Simulation summary

r2SCAN predicts that a vacant O site near the interface of orthorhombic-phase Hf0.5Zr0.5O2(100) on amorphous SiO2 (0.3 Å into the orthorhombic Hf0.5Zr0.5O2 from interface 1, at a site bonded to 1 Hf + 1 Si + 1 Zr) (remark: one site in one model; the same calculation in HSE06 missed its lab check) has a CTL (+2/0) relative to the o-Hf0.5Zr0.5O2 VBM of 3.04 eV, a CTL (0/-1) relative to the o-Hf0.5Zr0.5O2 VBM of 4.18 eV and a CTL (-1/-2) relative to the o-Hf0.5Zr0.5O2 VBM of 4.27 eV.